Simulation summary

Li2MoBr6 (space group R-3), element: Mo by r2SCAN+U+V (U and V by linear response) => maximum local magnetic moment (r2SCAN+U+V) 1.65 μ_B
Fe2SnS4 (space group Pnma, #62), element: Fe by r2SCAN+U+V (U and V by linear response) => maximum local magnetic moment (r2SCAN+U+V) 3.60 μ_B
NaSrVF6 (space group P2_12_12_1, #19), element: V by r2SCAN+U+V (U and V by linear response) => maximum local magnetic moment (r2SCAN+U+V) 1.53 μ_B